Crystal & Symmetry & System & expt. & Functional & Remark & Result \\
\hline
GaScAl3N5 & P1 & - & - & GGA-PBEsol & doubtful & me* 0.71 mₑ \\
Si2CGe & Pmn21 & - & - & HSE & - & atomic volume 14.8 Å³ per atom \\
Ta3Nb3Pt2 & Pmm2 & - & - & GGA-PBEsol & without LO-TO splitting & highest phonon wavenumber at q = 0 (without LO–TO splitting) 267 cm⁻¹ \\
Cu2MgSiTe4 & I-4 & - & - & GGA-PBEsol & without LO-TO splitting & highest phonon wavenumber at q = 0 (without LO–TO splitting) 329 cm⁻¹ \\
YScNb2O8 & I-4 & - & - & HSE & doubtful: it includes the strain energy of another functional's geometry & ΔE_mix vs. I41/a YNbO4 and I41/a ScNbO4 14.48 meV atom⁻¹ \\
SrCo2Al3 & P6/mmm & - & - & r²SCAN & - & density 4.714 g/cm3; avg. NN distance rNN 2.594 angstrom; lattice constant a 5.580 angstrom; lattice parameter c 3.741 angstrom; mean distance between the cobalt site and the 6 closest atoms 2.469 angstrom \\
W3Mo3Al2C4 & P3m1 & - & - & DFT-LDA & - & electronic DOS in a window of about ±0.4 eV centered on the Fermi energy 0.729 states/eV per atom \\
niobia & C2/m & +1.6% uniaxial strain along [100], other dimensions held & Nb2O5 (phase not stated): band gap = 3.4 eV (n-type) & HSE & - & theoretical energy band gap 3.95 eV \\